DFT results

formula & symmetry & theory & result \\
\hline
FeUCl6 & C2/m & r²SCAN+U+rVV10 & dNN(Fe–Cl) 2.44 angstrom; dNN(U–Cl) 2.62 angstrom \\
Zr3Ni2IrAl3 & P-62m & DFT (r2SCAN) & dNN(Ir–Al) 2.54 angstrom; dNN(Ni–Al) 2.58 angstrom; dNN(Zr–Ni) 2.76 angstrom \\
Cs4AcO4 & C2/m & r²SCAN+rVV10 & dNN(Ac–O) 2.40 angstrom; dNN(Cs–O) 2.78 angstrom \\
Fr2KYbI6 & Fm-3m & r²SCAN+rVV10 & dNN(Yb–I) 2.97 angstrom; dNN(K–I) 3.27 angstrom; dNN(Fr–I) 4.41 angstrom \\